[DFT (LDA)] tetragonal SnGe9 in I-4m2, no. 119, point defect Al_Sn, 1 of 5 replaced: energy of substitution = -0.07 eV